crystal	space group	system	functional	remark	result
Ag$_{2}$Cu$_{3}$In	No. 8	(010) surface, slab thickness = 4.6 Å	LDA	doubtful: it includes the strain energy of another functional's geometry	surface energy 1.4 J/m²
La$_{2}$Pd$_{3}$AlSi$_{4}$	No. 115	neutral La-on-Pd antisite (La$_{\mathrm{Pd}}$) (5-fold site), periodic cell with 30 atoms	r²SCAN	-	density of states within about 0.4 eV of the Fermi level 0.382 states/eV per atom
Hf$_{3}$Ru$_{2}$Ir	No. 123	(110) surface, slab thickness = 9.2 Å	PET-OMat-S (machine-learned potential)	-	surface energy 1.8 J/m²
NiCo$_{2}$S$_{4}$ (nickel cobalt sulphide)	No. 227	-	r²SCAN-L	-	density of states within about 0.4 eV of the Fermi level 0.592 states/eV per atom
MgZrPd$_{2}$	No. 225	(110) surface, slab thickness = 6.9 Å	mBEEF	-	surface energy 1.3 J/m²
Nb3S4	P63/m	Sn substituting for Nb, 1 in 12	HISS	-	density of states within about 0.4 eV of the Fermi level 0.201 states/eV per atom
Ta$_{3}$W$_{2}$Mo	No. 123	-	GGA-PBEsol	-	bulk modulus 259 GPa
Na$_{2}$ZnO$_{2}$	No. 14	neutral Na monovacancy (V$_{\mathrm{Na}}$) (site 2 of 2), periodic cell with 40 atoms	r²SCAN	-	net spin moment of the cell 0.934 μB; largest spin moment on one atom 0.083 μB
HfNi6Si6	P6/mmm	-	SevenNet-0 (machine-learned potential)	-	shear modulus (Hill average) 59.08 GPa; Young's modulus (Hill average) 159.8 GPa; elastic constant C11 225.8 GPa; elastic constant C12 131.7 GPa; elastic constant C13 137.2 GPa; elastic constant C33 421.9 GPa
CaNbO4	P-1	(110) surface, 3.7 Å film	r²SCAN	-	mean distance to the nearest neighbour 1.865 Å; distance between the film's outermost nuclei 2.200 Å; shortest distance between two atoms 1.466 Å
RaSr$_{2}$PdO$_{5}$	No. 71	-	GGA-PBEsol	-	density of states within about 0.4 eV of the Fermi level 0.481 states/eV per atom
HfSnS4	Imma	-	optB88-vdW	doubtful: it includes the strain energy of another functional's geometry	energy of formation -1.1 eV per atom
FeSbTe	No. 14	(001) surface, slab thickness = 11.7 Å	r²SCAN	doubtful: it includes the strain energy of another functional's geometry	surface energy 0.8 J/m²
Sr$_{2}$GaSbP	No. 11	(010) surface, slab thickness = 4.4 Å	HSE	-	calculated band gap 0.2 eV
PtNi$_{4}$Cu$_{4}$	No. 139	(100) surface, slab thickness = 3.8 Å	PBEsol+SOC	-	work function 4.5 eV
CdZn$_{4}$O$_{5}$	No. 44	N-for-O substitution (N$_{\mathrm{O}}$) (next to 2 Cd and 2 Zn), substitution level 1/15	r²SCAN+D3(BJ)-ATM	-	net spin moment of the cell 1 μB; largest spin moment on one atom 0.599 μB